r2SCAN+rVV10 predicts that a C atom (in C2H5; bonded to 3 H and C; one of 2 alike) of the adsorbed product of the step ZnEt* → Zn* + Et* (earlier: ZnEt2 dissociates at its bond to Et) on pristine copper (111) substrate (θ = 1.14 nm⁻²) (remark: the product may have lower forms) has a minimum bond distance r_min(C–H) of 1.09 Å, a max. C-H bond distance of 1.10 Å, a r(C-C) of 1.53 Å and a vertical distance above the highest heavy atom of the adsorbate-free surface of 2.7 Å. r2SCAN+rVV10 predicts that a C atom (in C12H33HfN4; bonded to 2 H, N and C; one of 4 alike) of reacted Hf(NEtMe)4 (turned into C12H33HfN4 (with H from the slab, on O)) on β-Si3N4(0001) with 6.0 OH and 6.0 NH per nm² (coverage 0.67 per nm²) (remark: the surface is metastable, as it has a lower form; other products may be lower) has a minimum bond distance r_min(C–H) of 1.09 Å, a max. C-H bond distance of 1.10 Å, a length of the C–N bond of 1.46 Å, a r(C-C) of 1.53 Å and a vertical distance above the highest heavy atom of the adsorbate-free surface of 4.0 Å. r2SCAN+rVV10 gives a C atom (in C4H10O2Sb; bonded to 2 H, O and C; C-O 1.43 Å, C-C 1.51 Å) of the adsorbed product of the step O-H* + Sb(OEt)3 → O-Sb(OEt)2* + EtOH on α-cristobalite SiO2(101) with 4.9 Q³ silanols/nm² (θ = 0.61 nm⁻²) (remark: the product may have lower forms) a minimum bond distance r_min(C–H) of 1.09 Å, a max. C-H bond distance of 1.10 Å and a vertical distance above the highest heavy atom of the adsorbate-free surface of 1.9 Å. r2SCAN+rVV10 gives a C atom (bonded to 3 H and C; C-C 1.50 Å; one of 2 alike) of intact adsorbed (3-aminopropyl)triethoxysilane on pristine ruthenium (0001) substrate (θ = 0.63 nm⁻²) a minimum bond distance r_min(C–H) of 1.09 Å, a max. C-H bond distance of 1.10 Å and a vertical distance above the highest heavy atom of the adsorbate-free surface of 3.5 Å.